formula	space group	system	functional	remark	result
reaction Co(tmeda)Cl2* → CoCl2* + tmeda* on Si-terminated CoSi2(111)	-	tmeda: tetramethylethylenediamine	optB88-vdW//rev-vdW-DF2	the same calculation in rev-vdW-DF2 missed its lab check; the barrier may be far too high, as the path may not begin at the reactant's lowest pose; only an estimate, as no saddle converged	Ea from the adsorbed reactant 0.39 eV; transition-state energy referenced to the vapor-phase reactant -1.61 eV
aqueous cleavage of the Si-O bond of SiF2-O in the ring SiF2O(SiH2O)3 (a cluster model of SiO2) by OH⁻	-	with 3 extra explicit water molecules and 1 M etchant, via an associative route	ωB97M-V/SMD//B3LYP-D4	this method missed its lab check	ΔEel(separated reactants → reactant complex) -38.3 kJ/mol; E_elec rel. to isolated reactants (TS1, Si-O formation/H transfer) -38.8 kJ/mol; ΔEel(separated reactants → intermediate adduct) -151.7 kJ/mol; ΔE(TS2, Si–O cleavage) relative to separated reactants -78.5 kJ/mol; electronic energy ΔE of the product complex referenced to the free reactants -140.4 kJ/mol
amorphous HfO2 with 6.7 OH per nm²	-	reaction O-H* + HfCp(NMe2)3 → O-Hf(C5H5)(NMe2)2* + HNMe2 (HfCp(NMe2)3 = (cyclopentadienyl)tris(dimethylamido)hafnium) at a full inhibitor layer of trichloro(propyl)silane (bound by Si(nPr)Cl3 + H* → SiC3H7Cl2* + HCl; 2.5 per nm²), less one molecule per cell,, 1.19 nm² cell, gas at 10 Pa	transition-state theory on rev-vdW-DF2//r²SCAN+rVV10	not checked against measurements; a surface atom is drawn up, over an unknown barrier; from a constrained structure, not a true saddle; one patch of a glass that a learned potential made; the top may be a constrained point on the way into the layer; with estimated vibrations	log10 of net reaction events per site per second at 150 °C, disregarding competing reactions -13.7; log10 of net reaction events per site per second at 250 °C, disregarding competing reactions -12.5; log10 of net reaction events per site per second at 350 °C, disregarding competing reactions -11.6
α-Al2O3	R-3c	N in an interstitial position, charge +3, atom: N with 3 O at 1.42 to 1.46 Å and 2 Al at 2.19 to 2.29 Å, part of the defect	HSE06 ΔSCF on r²SCAN geometries	such values missed their lab check; metastable, as the same atoms form a lower defect	N 1s core-level shift with respect to N_O in the -1 charge state 11.94 eV
the reaction CH3Cl* → CH3* + Cl* on Al-terminated γ-TiAl(110)	-	-	RPBE//rev-vdW-DF2	not checked against measurements	energy change of the surface reaction, each species adsorbed on its own -1.20 eV
polar orthorhombic HfO2 (space group 29) with cation-site La at 18.8% and compensating O vacancies on 4.69% of the O sublattice	-	cell and ions relaxed to zero stress, single Hf26La6O61 SQS cell	DFT-HSE06	not checked against measurements; the polar phase is strongly distorted	calculated energy gap (counting any defect levels) 5.3 eV
single adsorbed ruthenium atom on a pseudomorphic ruthenium double layer supported on Pt(111)	-	-	r²SCAN+rVV10	the added element's arrangement is assumed	adatom–Ru bond length (shortest) at the most stable site 2.37 Å; adatom height at the lowest-energy site, relative to the outermost atom of the clean surface 1.57 Å; QTAIM (Bader) charge at the minimum-energy site -0.09 e; absolute Hirshfeld spin moment of the adatom at its most stable site 0.30 Bohr magnetons; hcp-site energy referenced to the fcc site -0.440 eV
α-cristobalite SiO2(101) featuring 4.9 non-geminal silanols per nm², after Cl-for-OH exchange of 0.6 per nm²	-	reaction OH(surface) + HCl(g) → Cl(surface) + H2O(g), A = 1.63 nm² per surface cell	r²SCAN+rVV10	not checked against measurements	average ΔE of reaction over the coverage range from zero to the present coverage 0.17 eV
clean Ru(0001)	-	Cl atom (in ClSi; bonded to Si) of reacted Si2Cl6 (split into ClSi (on Ru), 3 × Cl (on Ru) and Cl2Si (on Ru)), surface coverage 0.99 nm⁻²	r²SCAN ΔSCF on r²SCAN+rVV10 geometries	not checked against measurements; other products may be lower	Cl 2p3/2 core-electron binding energy shift (ΔCEBE) relative to Cl bound to Si in an isolated Si2Cl6 molecule once the adsorbate-free substrate's work function is added -2.14 eV; initial-state term of ΔEB(Cl 2p3/2) relative to Cl attached to Si in Si2Cl6 gas, after adding the work function Φ of the adsorbate-free surface 0.10 eV; final-state relaxation contribution to the Cl 2p3/2 chemical shift from chlorine bonded to silicon in the free Si2Cl6 molecule, vacuum-referenced by adding the adsorbate-free surface's work function -2.24 eV
the gas-phase ligand exchange Ta(CH3)3Cl2 + Si2H6 → TaH(CH3)2Cl2 + CH3SiH2SiH3	-	-	PBE0-D3(BJ)//ωB97X-D3(BJ)	not checked against measurements	H(TS) − H(separated reactants) at 298 K on the singlet (S = 0) surface 99.8 kJ/mol
melt-quenched amorphous InGaZnO4 (quench rate 270 K/ps)	-	O atom (neighbours Zn at 1.91 Å (which has 3 O), Zn at 1.93 Å (4 O), Zn at 2.07 Å (4 O), In at 2.24 Å (5 O); 2.67 Å from the defect) at an O vacancy (charge +1; the missing O was bonded to 2 In, 1 Ga and 1 Zn; nearest metals Ga at 1.9 Å, Zn at 2.0 Å, In at 2.2 Å, In at 2.3 Å and In at 3.7 Å)	HSE06 on r²SCAN geometries	not checked against measurements; a learned potential made the glass; it may ionize in a larger cell; this form is never the stable one in HSE06	Fermi contact coupling A_iso of ¹⁷O -68.9 MHz; ¹⁷O hyperfine principal value (smallest in magnitude) -63.4 MHz; principal ¹⁷O HFCC (middle in magnitude) -64.0 MHz; largest-magnitude principal component of the oxygen-17 hyperfine interaction -79.3 MHz
a 3-layer stack of WSe2 in AbA CaC AbA stacking	-	sites lettered from the bottom, anions in capitals	DFT (LDA)	not checked against measurements	VBM energy with the top-side vacuum level set to zero -5.157 eV; CBM vs. vacuum (top surface) -4.050 eV
H2S adsorbed on the clean β-Si3N4(0001) surface	-	coverage 0.67 per nm², reacted: split into SH (on Si) and H (on N), 1 S-H bond opened	r²SCAN+rVV10	not checked against measurements; the surface is metastable, as it has a lower form; other products may be lower	reactive adsorption energy from the gas (negative if exothermic) -3.35 eV
glassy Ta2O5	-	reaction Ta-O + NH3 → Ta-NH2 + H-O of one molecule with one Ta-O bond, attack on Ta bonded to 6 O, cleaving one typical 2.13 Å bond to O that links 3 Ta, at 98° and 147° to that bond	rev-vdW-DF2 on r²SCAN+rVV10 geometries	the same calculation in r2SCAN+rVV10 missed its lab check on reaction energies; a learned potential made the glass; other bonds change too; the search is unsure in glasses with a metal; the attacked bond doesn't fully break	reaction energy relative to the gas-phase molecule and the pristine glass (negative = exothermic) 1.26 eV
gaseous Ir(OMe)⁻	-	doublet, anion of: methoxoiridium	B2GP-PLYP-D3(BJ)//ωB97X-D3(BJ)	a ground state's spin is unsure; spin-contaminated	ΔE_elec (quartet − doublet) -0.02 eV
clean W(110)	-	reaction HfCl4 → HfCl3* + Cl*, 1.13 nm² supercell, gas pressure 10 Pa	transition-state theory on optB88-vdW//r²SCAN+rVV10	r2SCAN+rVV10 missed its lab check on sticking probabilities; other bonds change too; the product can fall back, so it assumes a further step that takes 1 s	log10 of net reaction events per site per second at 150 °C, disregarding competing reactions -3.1; log10 of net reaction events per site per second at 250 °C, disregarding competing reactions -2.6; log10 of net reaction events per site per second at 350 °C, disregarding competing reactions -2.2; log10 of net reaction events per site per second at 450 °C, disregarding competing reactions -2.0